Computed values

At the BLYP level, Co2OS (P-6m2) (at 10 gigapascals) shows a lowest optical phonon at the zone centre (negative if imaginary) of 145.3 cm⁻¹.